Calculated properties

At the rVV10 level, MgNi5 (Cmmm) shows a density of states within about 0.2 eV of the Fermi level of 1.267 states/eV per atom, a spin polarisation near the Fermi level of -61.90 %, a largest spin moment on one atom of 0.456 μB, a magnetocrystalline anisotropy (positive for an easy axis) of -0.002 meV/atom, a magnetocrystalline anisotropy per volume (positive for an easy axis) of -0.023 MJ/m³ and an orbital moment of the most magnetic element of 0.038 μB.
According to MACE-MPA-0 (machine-learned potential), Al4N3P (Cm, No. 8) has an elastic Debye temperature of 698.5 K.
At the r²SCAN-L level, Ti3MoN4 (R-3m) (+3% biaxial strain in the (0001) plane, other dimensions held) shows a density of states within about 0.2 eV of the Fermi level of 0.539 states/eV per atom.
According to WC, Ti2Nb2AgCu5 (P4mm) (remark: doubtful: it includes the strain energy of another functional's geometry) has a formation energy of 0.1 eV per atom.
According to rVV10, C6H10Cl4N4Pd (P-1) (remark: without LO-TO splitting) has a highest zone-center phonon of 3209 cm⁻¹.
According to HSE12, Co3AgAl4 (P3m1) has a density of states within about 0.2 eV of the Fermi level of 0.253 states/eV per atom, a spin polarisation near the Fermi level of 15.95 % and a largest spin moment on one atom of 2.169 μB.
According to DFT-PBEsol, Ni9ZnSb2 (I4/mmm, No. 139) (ordering with I4/mmm symmetry, 56% of pairs unlike) has a formation energy of -0.2 eV per atom.
According to DFT-HSE06, CoIn2SiO6 (R3, No. 146) has a magnetic moment of 0.3 μB per atom.
At the r²SCAN+rVV10 level, Ni2Pd2Cu (Cmcm, No. 63) shows a magnetic moment of 0.4 μB per atom.
According to vdW-DF-C09, Bi2Te3-type indium(III) telluride has a density of states within about 0.2 eV of the Fermi level of 0.267 states/eV per atom and an energy relative to the F-43m structure of -65.86 meV/atom.
At the DFT-PBEsol level, IrRu4Ag3 (P3m1, No. 156) (lattice parameters set to IrCo4Ag3 values) shows a mean distance to the nearest neighbour of 2.597 Å and a mean distance from the Ru site to its 12 nearest neighbours of 2.625 Å.
According to BEEF-vdW, Co2InGe (Fm-3m) has a lowest optical phonon at the zone centre (negative if imaginary) of 152.6 cm⁻¹.
At the WC level, InBiS2 (R-3m, No. 166) shows an elastic constant C33 of 215.6 GPa, an elastic constant C44 of 4.94 GPa and a Poisson's ratio (Hill average) of 0.372.
According to DFT-HSE06, Be2Zn2STe3 (Pmm2, No. 25) (P = 1.5 GPa) has a theoretical smallest direct gap of 2.354 eV and a median energy of the optical transitions of 6.216 eV.
According to SevenNet-0 (machine-learned potential), FeIr8 (I4/mmm, No. 139) ((001) in-plane biaxial strain of +3%) has an energy relative to the unstrained cell of 15.08 meV/atom and a mean in-plane stress, positive in tension of 5.253 GPa.
At the r²SCAN+rVV10 level, AsSb2S4 (R-3m) shows a density of 4.660 g/cm³, a mean distance to the nearest neighbour of 2.656 Å, a lattice constant a of 3.967 Å, a lattice constant c of 35.05 Å and a mean distance from the S site to its first shell of neighbours of 2.735 Å.
According to DFT-r2SCAN, Zr3VCN3 (P4/mmm, No. 123) (remark: not the ground state) has a volume of 12 Å³ per atom.
At the PET-OMat-S+D3(BJ) (machine-learned potential) level, C4H8N10O8 (P-1) (at 2 GPa) (remark: without LO-TO splitting) shows a highest zone-center phonon of 3367 cm⁻¹.
According to DFT-PBEsol, NbGaF3 (Pm-3m, No. 221) has a highest zone-centre vibration of the computed cell of 446.0 cm⁻¹.
According to DFT-r2SCAN, Ni7Si (P-6m2, No. 187) (remark: doubtful) has a lowest optical phonon at the zone centre (negative if imaginary) of 105.8 cm⁻¹.
According to DFT-r2SCAN, sulfur (S) (C2/c, No. 15) (strained +1.5% in shear between [010] and [001]) has a theoretical smallest direct gap of 2.310 eV.
According to MS2, VNi2Ga (P4/mmm, No. 123) has a formation energy of -0.3 eV per atom.
According to DFT (LDA), TaTi2 (Cmmm, No. 65) has a density of states within about 0.2 eV of the Fermi level of 2.064 states/eV per atom.
According to DFT-HSE06, Ca2BiPO6 (Cmc2_1, No. 36) has a formation energy of -2.6 eV per atom.